DFT results

## gamma-indium monoselenide
G₀W₀@r2SCAN (with r2SCAN's spin-orbit coupling added) results
calculated minimum direct band gap (G0W0+SOC): 1.41 eV
calculated G0W0+SOC direct–fundamental gap difference: 0.00 eV

## Bi2O3 [Fdd2]
G₀W₀@r2SCAN (with r2SCAN's spin-orbit coupling added) results
calculated minimum direct band gap (G0W0+SOC): 3.19 eV
calculated G0W0+SOC direct–fundamental gap difference: 0.15 eV

## CaBi2O6 [P-31m]
G₀W₀@r2SCAN (with r2SCAN's spin-orbit coupling added) results
calculated minimum direct band gap (G0W0+SOC): 3.12 eV
calculated G0W0+SOC direct–fundamental gap difference: 0.21 eV